{"compound": "Hf3TiBi2P2", "space_group": "P3m1", "system": "Sb substituting for Bi (next to 6 Hf), 1 in 8", "method": "DFT-LDA", "remark": "doubtful: it includes the strain energy of another functional's geometry", "substitution energy [eV]": -0.63}
{"compound": "IrGe4", "space_group": "P3121", "system": "Pt substituting for Ge (site 2 of 3), 1 in 24", "method": "HSE06 hybrid DFT", "substitution energy [eV]": -0.05}
{"compound": "Zn2GeO4", "space_group": "I41/amd", "system": "Ga substituting for Ge, 1 in 4", "method": "r2SCAN meta-GGA", "substitution energy [eV]": 1.19}
{"compound": "Ti4O5", "space_group": "I4/m, tetragonal", "system": "H_O (4-fold site), 1 out of 20", "method": "r2SCAN meta-GGA", "substitution energy [eV]": 5.65}
{"compound": "ZrPtSSe3", "system": "Sn_Zr in a sheet, 1 out of 6", "method": "r2SCAN meta-GGA", "substitution energy [eV]": 3.29}
{"compound": "BaWO4", "space_group": "P2_1/m, monoclinic", "system": "N_O (site 2 of 3), 1 out of 16", "method": "revTPSS", "remark": "doubtful: it includes the strain energy of another functional's geometry", "substitution energy [eV]": 4.57}
{"compound": "SrAl4O7", "space_group": "C2/c, monoclinic", "system": "P_Al (site 2 of 2), 1 out of 16", "method": "HSE06 hybrid DFT", "substitution energy [eV]": 5.03}
{"compound": "θ-CuGa2", "system": "Zn_Cu, 1 out of 8", "method": "r2SCAN meta-GGA", "remark": "doubtful", "substitution energy [eV]": 0.50}
{"compound": "LaAu2ZnGa", "space_group": "I-4m2, tetragonal", "system": "Ag_Au, 1 out of 10", "method": "DFT (PBEsol)", "substitution energy [eV]": 0.80}
{"compound": "TaRuPd2", "space_group": "P4/mmm, tetragonal", "system": "Nb_Ta, 1 out of 8", "method": "MACE-MPA-0 (machine-learned potential)", "substitution energy [eV]": 0.27}
{"compound": "CrCuAl", "space_group": "P4/nmm, tetragonal", "system": "Ga_Al, 1 out of 8", "method": "HSE06 hybrid DFT", "substitution energy [eV]": 0.32}
{"compound": "HfNb4MoN6", "space_group": "R3, rhombohedral", "system": "Bi_Hf, 1 out of 4", "method": "r2SCAN meta-GGA", "remark": "doubtful", "substitution energy [eV]": 8.27}
{"compound": "V8W", "space_group": "I4/mmm, tetragonal", "system": "Nb_V (14-fold site), 1 out of 24", "method": "DFT (PBEsol)", "substitution energy [eV]": 0.23}
{"compound": "Ag2ZnSnS4", "space_group": "I-42m, tetragonal", "system": "O_S, 1 out of 16", "method": "HSE06 hybrid DFT", "remark": "doubtful: it includes the strain energy of another functional's geometry", "substitution energy [eV]": -0.53}
{"compound": "beta-PdCu", "system": "Lu_Pd, 1 out of 16", "method": "OFR2", "substitution energy [eV]": -1.87}
{"compound": "HfMoFe4", "space_group": "F-43m, cubic", "system": "Zr_Hf, 1 out of 4", "method": "r2SCAN meta-GGA", "substitution energy [eV]": 0.21}
{"compound": "ScAlN2", "space_group": "Pm", "system": "Si substituting for N (site 3 of 6), 1 in 12", "method": "optB86b-vdW", "remark": "doubtful: it includes the strain energy of another functional's geometry", "substitution energy [eV]": 7.90}
{"compound": "Rb2AuCl", "space_group": "R-3m, rhombohedral", "system": "S_Cl, 1 out of 7", "method": "PET-OMat-S (machine-learned potential)", "substitution energy [eV]": 2.59}
{"compound": "PbGaBO4", "space_group": "Pnma", "system": "Ge substituting for Ga, 1 in 4", "method": "HSE06 hybrid DFT", "remark": "doubtful: it includes the strain energy of another functional's geometry", "substitution energy [eV]": 2.33}
{"compound": "Mo3VS6Se2", "space_group": "Imm2", "system": "Te substituting for Se, 1 in 4", "method": "SevenNet-l3i5 (machine-learned potential)", "remark": "doubtful: it includes the strain energy of another functional's geometry", "substitution energy [eV]": 0.73}
{"compound": "Ba2CdAsBi", "space_group": "Cmc2_1, orthorhombic", "system": "C_As, 1 out of 6", "method": "DFT (PBEsol)", "substitution energy [eV]": 4.65}
{"compound": "TlCoF6", "space_group": "R-3, rhombohedral", "system": "Zn_Co, 1 out of 4", "method": "DFT (PBEsol)", "substitution energy [eV]": -0.87}
{"compound": "AlSBr", "space_group": "C2/m", "system": "Mg substituting for Al, 1 in 12", "method": "r2SCAN+D3(BJ)", "substitution energy [eV]": 1.03}
{"compound": "beta-B3Si", "system": "Co_B (site 4 of 4), 1 out of 48", "method": "optPBE-vdW", "remark": "doubtful: it includes the strain energy of another functional's geometry", "substitution energy [eV]": 2.49}